{"compound": "ligand-exchange channel of the gas-phase WBr5 + SiH3N(CH3)2 reaction leading to W(N(CH3)2)Br4 + SiH3Br", "method": "ωB97X-D3(BJ)", "W-N distance (new bond in the first product) [Å]": 1.85, "W-N Mayer bond order (new bond in the first product)": 1.39, "Hirshfeld charge on the W in the first product [e]": 0.45, "Si-Br distance (new bond in the second product) [Å]": 2.21, "Si-Br Mayer bond order (new bond in the second product)": 1.13, "Hirshfeld charge on the Si in the second product [e]": 0.31}